Calculated properties

We ran ωB97M-V//r²SCAN+rVV10 on the reaction O-H* + HfCl4 → O-HfCl3* + HCl (first ligand exchange) on Si(111), with one OH on each top Si atom (1.15 nm² cell) (remark: r2SCAN+rVV10 missed its lab check on barriers) and found that its reverse activation barrier, largest minimum-to-saddle rise is 0.30 eV. When the reaction Ga(C2H5)3(g) → Ga(C2H5)2* + C2H5* (dissociative adsorption) at two atoms of one trimer (bare As and bare As) on clean InAs (111)B substrate with the (2×2) surface structure (periodic surface cell, 1.92 nm²) is calculated with ωB97M-V//r²SCAN+rVV10 (remark: r2SCAN+rVV10 missed its lab check on barriers; other bonds change too), the backward reaction barrier is 0.89 eV. We ran ωB97M-V//r²SCAN+rVV10 with a CCSD(T) cluster correction on the etch step (*N)2Si(OH)2 + H2O(g) + NH3(g) → (*N)Si(OH)3 + *NH + NH3(g) (H2O breaking the Si-N back bond, with NH3 as the proton's relay; once the site has reacted with 1 H2O; the site also has a dative bond to *NH2) on (0001) surface of β-Si₃N₄ with 6.0 NH₂ nm⁻² and 6.0 NH nm⁻² (1.50 nm^2 surface supercell) (remark: r2SCAN+rVV10 missed its lab check on barriers; a barrierless path may exist; a higher saddle may lie on the way; a lower path may exist; other bonds change too; the saddle covers only a later part of the step; the saddle covers only part of the step) and found that its backward barrier from the adsorbed product state is 3.74 eV.